DFT results

- rhombohedral LiGeI3 (space group R3m, #160): r2SCAN+D4 mean atomic volume 34.9 Å³ per atom
- Tl3Mo2Br9 (space group P1): r2SCAN+rVV10 mean atomic volume 29.7 Å³ per atom
- hexagonal FeIn2AlO6 (iron indium aluminum oxide) (space group P-6m2, #187): r2SCAN+U ρ 5.98 g cm⁻³, ΔE vs. competing phases 27 meV per atom
- orthorhombic RbNiWCl6 (rubidium nickel tungsten chloride) (space group P222_1, #17): r2SCAN+U+rVV10 maximum atomic magnetic moment μ_max 1.81 μB, spontaneous magnetization 0.00 T, energy change from FM to the most stable non-FM ordering -184 meV per magnetic atom
- tetragonal NaBaN (sodium barium nitride) (space group P4/nmm, #129): HSE06 hybrid DFT computed band gap E_g 0.61 eV
- rhombohedral LiCoPdF6 (lithium cobalt palladium fluoride) (space group R3, #146): DFT (PBE) ρ 4.20 g cm⁻³, ΔE vs. competing phases 27 meV per atom, atomisation energy per atom 3.74 eV per atom
- Fe2NI (space group Pna21): r2SCAN+rVV10 maximum atomic magnetic moment μ_max 2.90 μB, spontaneous magnetization 0.00 T, energy change from FM to the most stable non-FM ordering -283 meV per magnetic atom
- hexagonal NaSnBi intermetallic (space group P6_3mc, #186): r2SCAN meta-GGA ρ 5.82 g cm⁻³, ΔE vs. competing phases 24 meV per atom, total density of states (TDOS) at E_F 0.096 per eV per atom
- cubic CuI (copper iodide) (space group Fm-3m, #225): r2SCAN+D3 magnetic moment 0.00 μB/atom
- trigonal KSiBO4 (space group P31c, #159): r2SCAN meta-GGA electronic dielectric permittivity ε_el (r2SCAN meta-GGA) 2.55
- cubic Co7Ge (cobalt germanide) (space group Im-3m, #229), compare: mixture: DFT (PBEsol) GGA-PBEsol atomic volume 10.83 Å³ per atom, formation energy calculated with the PBEsol functional 0.034 eV per atom, maximum local magnetic moment (PBEsol) 1.72 μB
- orthorhombic BaSbO2Cl (space group Cmcm, #63): DFT (PBE) formation energy from the elements -2.10 eV per atom
- triclinic Cs3CuO3 (cesium copper oxide) (space group P-1, #2), ISPIN = 1: r2SCAN meta-GGA formation energy from the elements -1.15 eV per atom
- orthorhombic Bi4Ti3O12 (bismuth titanium oxide) (space group Fmm2, #42): r2SCAN+rVV10 formation energy from the elements -2.34 eV per atom
- monoclinic Gd2Zr2N3 (gadolinium zirconium nitride) (space group C2/m, #12): r2SCAN meta-GGA mean atomic volume 15.9 Å³ per atom
- orthorhombic SrPdSb (strontium palladium antimonide) (space group Pnma, #62): r2SCAN meta-GGA formation energy from the elements -0.99 eV per atom
- Mg4Zr5Zn (space group P4/mmm): r2SCAN meta-GGA maximum atomic magnetic moment μ_max 0.16 μB, spontaneous magnetization 0.03 T, unsigned degree of spin polarisation at E_F 0.0 %, energy change from FM to the most stable non-FM ordering 0.0 meV per magnetic atom
- O3-type KCrO2: r2SCAN meta-GGA ρ 4.28 g cm⁻³, atomisation energy per atom 4.65 eV per atom
- hexagonal KCuSe (potassium copper selenide) (space group P-6m2, #187): r2SCAN+rVV10 magnetic moment 0.00 μB/atom
- orthorhombic La2Ni2I (lanthanum nickel iodide) (space group Cmmm, #65): r2SCAN meta-GGA mean atomic volume 25.9 Å³ per atom
- monoclinic AlSb2S4Br (space group C2/m, #12): r2SCAN+D4 mean atomic volume 23.2 Å³ per atom
- monoclinic CoMn2F6 (cobalt manganese fluoride) (space group P2/m, #10): r2SCAN+U magnetic moment 0.78 μB/atom
- monoclinic Ba2LaNbO6 (barium lanthanum niobium oxide) (space group C2/m, #12): HSE06 hybrid DFT computed band gap E_g 4.62 eV
- Sc6Co6Ni16Al (space group Fm-3m): r2SCAN meta-GGA formation energy from the elements -0.34 eV per atom